We ran PET-OMAD-S (machine-learned potential) on BaYTeSeH (Pmmm) and found that its mixing energy relative to BaYSe2H and BaYTe2H in the P4/mmm structure is 20.26 meV per atom.